Calculations on MgTiW₃N₆ [P6₃22, #182] with r2SCAN yield an enthalpy of formation of -1.06 eV atom⁻¹.
Calculations on Sc₃NiGa [C2/m, #12] with r2SCAN yield a crystallographic density Dx of 4.51 g/cm³, a cohesive energy of 4.40 eV atom⁻¹ and a DOS at the Fermi level of 0.72 per eV per atom.
With r2SCAN, we obtain for corundum-type Mg4Ta2O9 [P-3c1] a crystallographic density Dx of 6.20 g/cm³, an E_hull (compound itself excluded from the hull) of -24 meV/atom and a cohesive energy of 6.32 eV atom⁻¹.
Calculations on In2O3: In2O3 with 1 N and 2 H added, in charge state −1, structure 8bd904 with our DFT code (PBEsol) yield a relative energy (starting structure = 0) of -2.94 eV.
Calculations on the (110) surface of LiHf4IrBi2 [I4/mcm] with r2SCAN yield an electron work function of 3.72 eV.
Calculations on KLiTe [P4/nmm, #129] with an optimally tuned hybrid (PBE-based, with a spin-orbit correction) yield a calculated band gap indirectness (E_dir − Eg) from the optimally tuned hybrid of 0.00 eV.
Calculations on yttrium oxyhydroxide [Pnma, #62] with r2SCAN+rVV10 yield a crystallographic density Dx of 4.72 g/cm³, an E_hull (compound itself excluded from the hull) of 32 meV/atom and a cohesive energy of 5.98 eV atom⁻¹.
Calculations on MgCu2-type BaRh₂ with PBE yield a volume of 20.6 Å³ per atom.
Calculations on SrSc₂Sb [Cmcm, #63] with r2SCAN+rVV10 (remark: the magnetic order is undecided) yield a total magnetic moment per atom of 0.20 μB/atom.
Calculations on Pd₅GeTe₂ [I4/mmm, #139] with r2SCAN+rVV10 yield a volume of 19.0 Å³ per atom.
With r2SCAN, we obtain for BiScGeTe₄ [P2₁/m, #11] a calculated bandgap energy of 0.88 eV.
With r2SCAN+rVV10, we obtain for Ti₂IrAu₂ [I4/mmm, #139] (spin-unpolarized) a crystallographic density Dx of 14.18 g/cm³, a cohesive energy of 5.60 eV atom⁻¹ and a DOS at the Fermi level of 0.94 per eV per atom.
With r2SCAN, we obtain for Gd2RuPd [Fm-3m] a volume of 20.9 Å³ per atom.
With PBE, we obtain for LiMgHf₂Ge₂ [P4̄m2, #115] a crystallographic density Dx of 8.22 g/cm³, an E_hull (compound itself excluded from the hull) of 41 meV/atom, a cohesive energy of 4.38 eV atom⁻¹ and a DOS at the Fermi level of 0.35 per eV per atom.
Calculations on a (111)-oriented PaIr₃ surface [Pm3̄m, #221] with PBE yield an electron work function of 4.32 eV.
Calculations on LuIrSi3 [I4mm] with r2SCAN yield a volume of 16.6 Å³ per atom.
With r2SCAN, we obtain for barium sulfate [R3m, #160] a crystallographic density Dx of 4.26 g/cm³ and a cohesive energy of 5.10 eV atom⁻¹. As measured, BaSO4 (Pnma) has a cohesive energy of 2929 kJ/mol (298.15 K, enthalpy of atomisation at 298 K). As measured, BaSO4 (barite, Pnma) has a density of 4.5 g/cm³ (pure).
Calculations on Na₂ZrBr₆ [R3̄, #148] with r2SCAN yield a me* of 5.08 mₑ.
With r2SCAN+rVV10, we obtain for SrThIr [Cmcm] a total magnetic moment per atom of 0.00 μB/atom.
With r2SCAN, we obtain for a (100)-oriented cubic perovskite thallium magnesium fluoride surface (alt. termination) a surface energy γ of 0.51 J m⁻².
With r2SCAN, we obtain for Dy₅Pd₂In [I4/mcm, #140] a volume of 25.6 Å³ per atom.
With r2SCAN, we obtain for anosovite-type tantalum(V) nitride a calculated lowest direct bandgap of 1.84 eV.
Calculations on a (112̄0)-oriented indium tellurate surface [P321, #150] with r2SCAN+rVV10 yield a depth of the valence band maximum below the vacuum level in semilocal DFT of 7.17 eV and an EA (semi-local DFT) of 4.88 eV.
With r2SCAN, we obtain for HgCd2F6 [Immm] an electronic dielectric permittivity εel (r2SCAN meta-GGA) of 2.87.
With r2SCAN, we obtain for an interstitial H atom in Ca₅Pd₂Tl [I4/mcm, #140] an interstitial hydrogen binding energy of 0.71 eV, an effective volume of one added hydrogen atom of -6.1 Å^3 and a Δμ_tot of the cell upon incorporation of a single H atom of 0.00 μ_B.
With our DFT code (PBEsol), we obtain for Si: silicon with 3 B and 1 Ga added, and 3 Si removed, in charge state −1, structure b48329 a relative energy (starting structure = 0) of 0.82 eV.
Calculations on As-doped ZnTe (10^17.5 cm⁻³) grown at 450 °C with an anion share of 0.3 with VASP (PBEsol with hybrid band edges) (remark: in holes, at the solubility limit) yield a doping limit in cm⁻³ (log10) of 17.67.
Calculations on fluorite-type lutetium dihydride with r2SCAN yield a crystallographic density Dx of 9.45 g/cm³, a cohesive energy of 3.76 eV atom⁻¹ and a DOS at the Fermi level of 0.182 per eV per atom. In the lab, LuH2 (Fm-3m) shows a density of 9.22 g/cm³ (fluorite).
With PBE, we obtain for a (110)-oriented TaW surface [P4/nmm, #129] an electron work function of 4.69 eV.
Calculations on a (010)-oriented IrPS surface [Pca2₁, #29] with r2SCAN yield a valence band maximum below the vacuum level of 5.68 eV.
With VASP (PBEsol with hybrid band edges), we obtain for Cu₂O with dopant densities of 10^18.5 cm⁻³ for Na and 10^20 cm⁻³ for S after growth at 900 °C with anion share 1 an acceptor ionization energy EA of 0.145 eV.
With r2SCAN, we obtain for Hf₇N₈ [R3̄m, #166] a total magnetic moment per atom of 0.00 μB/atom.